Simulation summary

formula; case; theory; remark; Ti 2p3/2 BE (vs. E_vac of the adsorbate-free surface, one-point calibration to experiment) [eV]
(001)-oriented anatase TiO2 after surface hydroxylation (4.7 × 10¹⁴ terminal OH groups/cm²); "surface Ti atom (bonded to 5 O, and to F of the adsorbate; 1.5 Å below the adsorbate-free surface's top heavy atom) beside reacted HF (split into F (on Ti) and H (on O)), areal coverage of 0.78 per square nanometer"; r2SCAN ΔSCF on r2SCAN+rVV10 geometries; "its lab check passed, but had no case like this; the real surface's full reconstruction is left out; its calibration, in a metal, may not carry over; other products may be lower; less sure for a transition metal in a compound"; 463.48